Simulation summary

We ran GGA-PBE on Co<sub>2</sub>Ag (P-3m1) and found that its formation energy is 0.28 eV per atom.